Crystal	Symmetry	Case	Functional	Remark	Result
RhCu	P-6m2	-2% biaxial strain in the (0001) plane	CHGNet 0.3.0 (machine-learned potential)	-	energy difference ΔE with respect to the unstrained lattice 10.46 meV per atom; average of the two in-plane principal stresses (tension taken as positive) -6.717 GPa
Zr3Mo3Bi2	R32	-2% biaxial strain in the (0001) plane	GGA-PBE	-	out-of-plane strain ε_⊥ for the (0001) orientation 2.474 %
HfZr3O8	P1	-1.5% biaxial strain in the (001) plane	GGA-PBE	-	energy difference ΔE with respect to the unstrained lattice 6.607 meV per atom; average of the two in-plane principal stresses (tension taken as positive) -5.750 GPa
RuTe2	Pa-3	-	LDA	-	compression modulus 132 GPa
In7P4As2Sb	Cm	-	GGA-PBEsol	-	volumetric mass density 5.194 g/cm^3; average nearest-neighbor distance 2.577 Å; cell length a 14.13 Å; lattice constant b 4.261 Å; c-axis lattice parameter 12.80 Å; angle between the a and c axes of the conventional cell 95.72 deg
Na2H4NiSe2O10	P-1	-1% biaxial strain in the (100) plane	GGA-PBE	-	cell volume per atom 11.1 Å^3/atom
LaYPt4Ga4	P4mm	-2% biaxial strain in the (001) plane	r²SCAN	doubtful	DOS(E_F) 0.577 states/eV per atom
GaAlAsSb	Pmm2	on the lattice of GaAlPSb	PET-MAD-S 1.6 (machine-learned potential)	-	minimum optical phonon frequency ω_min at the Γ point (imaginary modes negative) 67.84 cm^-1